{"formula": "SrF₂(111)/As₂Te₃(001) heterostructure", "xc": "r²SCAN+rVV10 with HSE06 band edges", "VBO (film relative to the substrate) [eV]": -4.67, "CBO (film relative to the substrate) [eV]": 3.73}
{"formula": "orthorhombic RaLaFe₂O₅", "sg": "Pmm2", "xc": "r2SCAN meta-GGA", "minimum matching area on Fe(001) within 2% lattice mismatch [Å²]": 33, "misfit strain for the best simple lattice match to Fe(001) [%]": 0.5}
{"formula": "hexagonal Ti₂FeSb₂", "sg": "P6̄m2", "xc": "r2SCAN meta-GGA", "ρ [g/cm3]": 7.01, "energy relative to competing phases [meV per atom]": 69, "E_coh [eV per atom]": 4.21, "electronic DOS g(EF) [per eV per atom]": 0.27}
{"formula": "CaF₂(110)/rhombohedral BaTiO₃(112̄0) heterostructure", "xc": "r²SCAN+rVV10 with HSE06 band edges", "VBO (film relative to the substrate) [eV]": -2.76, "CBO (film relative to the substrate) [eV]": 3.07}
{"formula": "P41212 SiO2(001) on P63mc GaN(10-10)", "xc": "r²SCAN+rVV10", "minimum atom–atom distance between film and substrate [Å]": 1.76, "interface dipole potential [eV]": 0.504}
{"formula": "Fd-3m ZnAl2O4(110) on P-4m2 AlGaAs2(112) [zincblende (110)]", "xc": "r²SCAN+rVV10 with HSE06 band edges", "VBO (film relative to the substrate) [eV]": -3.48, "CBO (film relative to the substrate) [eV]": 0.813}
{"formula": "amorphous BeO on GaN", "xc": "r2SCAN meta-GGA", "remark": "a learned potential made the glass", "density of the dielectric [g/cm3]": 2.38, "high-frequency dielectric constant of the insulator": 2.65}
{"formula": "Mo₅Ge₃(101) grown on ZnSnF₆(011̄2)", "xc": "r²SCAN+rVV10", "minimum atom–atom distance between film and substrate [Å]": 2.03, "interface dipole potential [eV]": -1.71}
{"formula": "β-Ga₁.₇₅In₀.₂₅O₃/β-Ga₁.₇₅Al₀.₂₅O₃, coherently strained to (010)-oriented β-Ga₂O₃", "xc": "a dielectric-dependent hybrid + SOC", "remark": "this method failed a lab check: barrier for holes", "VBO (first layer relative to the second layer) [eV]": -0.0647}
{"formula": "monoclinic SrAlSiN₃", "sg": "Cc", "xc": "HSE06 hybrid DFT", "calculated smallest direct gap [eV]": 4.74, "calculated Eg^SOC [eV]": 4.59}
{"formula": "Au(110)/AlGaAs₂(100) [zincblende (110)] Schottky contact", "xc": "r²SCAN+rVV10 with HSE06 band edges", "remark": "this method failed a lab check: a barrier's change between two metals on one substrate", "n-type Schottky barrier height [eV]": 1.12, "p-type Schottky barrier height [eV]": 0.630}
{"formula": "Pb(100) grown on Th(100), coincidence cell 2", "xc": "r²SCAN+rVV10", "work of interfacial separation [J m-2]": 2.01, "minimum atom–atom distance between film and substrate [Å]": 3.50, "contact potential difference V_CPD [eV]": 0.335}
{"formula": "Ni host with Os solute at T = 600 K", "xc": "r2SCAN meta-GGA", "grain boundary segregation free energy [eV]": -0.147, "segregation energy at the most favourable site [eV]": -0.289, "volume change per dissolved impurity atom [Å3]": 4.32}
{"formula": "CaS(100) grown on As₂Te₃(100)", "xc": "r²SCAN+rVV10", "work of interfacial separation [J m-2]": 0.268, "minimum atom–atom distance between film and substrate [Å]": 3.18, "interface dipole potential [eV]": -0.105}
{"formula": "Fd-3m ZnAl2O4(110) on P-4m2 Ga2AsP(100) [zincblende (110)]", "xc": "r²SCAN+rVV10 with HSE06 band edges", "VBO (film relative to the substrate) [eV]": -3.28, "CBO (film relative to the substrate) [eV]": 1.00}
{"formula": "hexagonal Ba₅Sb₃Br", "sg": "P6₃/mcm", "xc": "r²SCAN+rVV10", "energy released on reaction with solid magnesium [eV per Mg atom]": 0.00, "first-step mass gain due to Mg uptake [%]": 0.0}
{"formula": "GaAs/AlP on GaAs(110)", "xc": "HSE06 + SOC", "CBO (second layer relative to the first layer) [eV]": -0.179, "VBO (first layer relative to the second layer) [eV]": 0.924, "calculated band gap of the first layer [eV]": 1.30, "calculated band gap of the second layer [eV]": 2.05}
{"formula": "orthorhombic ZrTaSi", "sg": "Fmmm", "xc": "r2SCAN meta-GGA", "shear modulus [GPa]": 120, "Young's modulus of elasticity [GPa]": 293}
{"formula": "Ba₂ZrO₄(001) grown on hexagonal CdSe(101̄0)", "xc": "r²SCAN+rVV10", "work of interfacial separation [J m-2]": 0.713, "minimum atom–atom distance between film and substrate [Å]": 2.18, "interface dipole potential [eV]": -2.67}
{"formula": "tetragonal Cd₉O₂S₇", "sg": "P4̄m2", "xc": "derived from HSE06 and from an estimate of the branch point (r²SCAN+rVV10)", "shifted charge neutrality level (CNL) relative to the CBM [eV]": 0.81}
{"formula": "RuAl(110) grown on Fe(110), coincidence cell 2", "xc": "r²SCAN+rVV10", "work of interfacial separation [J m-2]": 4.76, "minimum atom–atom distance between film and substrate [Å]": 2.37, "contact potential difference V_CPD [eV]": -0.206}
{"formula": "Bi₂MoO₆(100) grown on hexagonal GaN(112̄0)", "xc": "r²SCAN+rVV10", "work of interfacial separation [J m-2]": 1.97, "minimum atom–atom distance between film and substrate [Å]": 1.88, "interface dipole potential [eV]": 0.571}
{"formula": "ZnCl₂(010) grown on CuGaS₂(110)", "xc": "r²SCAN+rVV10", "work of interfacial separation [J m-2]": 0.661, "minimum atom–atom distance between film and substrate [Å]": 2.24, "interface dipole potential [eV]": 0.405}
{"formula": "PbTiO3/SrSnO3 on NdScO3(001)", "xc": "a dielectric-dependent hybrid + SOC", "VBO (first layer relative to the second layer) [eV]": 1.80, "calculated band gap of the first layer [eV]": 2.33, "calculated band gap of the second layer [eV]": 4.41}